First-principles data

Compound  Space group  Method  Electron effective mass [electron masses]
CaInAlCl6  #149  DFT-LDA  0.79
CsZnAs  #129  LMBJ  0.26